Task: estimate the r²SCAN result for the (010) surface plane of YCo<sub>2</sub>Si (Cmcm, #63) (Y-terminated, with Co beneath).
Answer: work function φ 3.05 eV

Q: What does r²SCAN give for the (110) surface plane of MgRuO<sub>4</sub> (P2/c, #13) (terminated by 2 O (out of 3 O), with O (out of 3 O) and O beneath)?
A: The work function φ is 6.17 eV.

Task: estimate the r²SCAN result for the (010) surface plane of NiAuF (Cmc2<sub>1</sub>, #36) (terminated by half a layer of Ni, with Au beneath).
Answer: work function φ 4.36 eV

Task: estimate the r²SCAN result for the (110) surface of Mo2MnB2 (P4/mbm) (ending in B over Mo2B2).
Answer: work function φ 4.91 eV